Within r²SCAN, a random alloy of ZrC0.733N0.267 (Fm-3m) is found to have a ΔE_f of -1.3 eV atom⁻¹.
A substitutionally disordered alloy of ScxAl1−xN (x = 0.923) (Fm-3m, no. 225) was studied in r²SCAN, where its ΔE_f equals -2.1 eV atom⁻¹.
WAs2 (C2/m) was studied in r²SCAN, where its ΔE_f equals -0.1 eV atom⁻¹.
Within r2SCAN+rVV10, monoclinic Ge5F12 (P21/c, no. 14) is found to have a ΔE_f of -2.3 eV atom⁻¹.
Within r2SCAN+U, a substitutionally disordered alloy of CrxRu1−xO2 (x = 0.5) (P42/mnm, no. 136) is found to have a ΔE_f of -1.7 eV atom⁻¹.
Within r2SCAN+rVV10, triclinic NaTcCl4 (P-1, no. 2) is found to have a ΔE_f of -1.4 eV atom⁻¹.
A random alloy of RuSi0.5Ge0.5 (P213) was studied in r²SCAN, where its ΔE_f equals -0.5 eV atom⁻¹.
When TiNi3 (P63/mmc) is measured, the formation enthalpy is -139.3 kJ/mol, or -0.3609 eV/atom (hexagonal, 298 K). η-TiNi3 was studied in r²SCAN, where its ΔE_f equals -0.5 eV atom⁻¹.
tetragonal CuAl3P2Se2 (P-4m2, no. 115) was studied in r²SCAN, where its ΔE_f equals -0.7 eV atom⁻¹.
Within r²SCAN, hexagonal Nb3VSe6 (P6322, no. 182) is found to have a ΔE_f of -1.1 eV atom⁻¹.
Within r²SCAN, a random alloy of Si0.633Ir0.367C (F-43m) is found to have a ΔE_f of 0.2 eV atom⁻¹.
double perovskite Sr2MgReO6 was studied in r²SCAN, where its ΔE_f equals -2.7 eV atom⁻¹.